First-principles data

We ran DFT-r2SCAN on an O atom (bonded to 1 In, 1 Ga and 2 Zn; 2.74 Å from the defect) at an O vacancy holding one H (charge +1; as H on metal; the missing O was bonded to 2 Ga and 2 Zn; nearest metals Zn at 1.7 Å, Ga at 1.7 Å, Ga at 2.3 Å, Zn at 2.6 Å and Zn at 3.6 Å) in non-crystalline InGaZnO4 (remark: such values missed their lab check; a learned potential made the glass; the sign means little, as η is near 1) and found that its ¹⁷O quadrupolar coupling constant C_Q is 2.36 MHz and its quadrupole asymmetry parameter η is 0.97.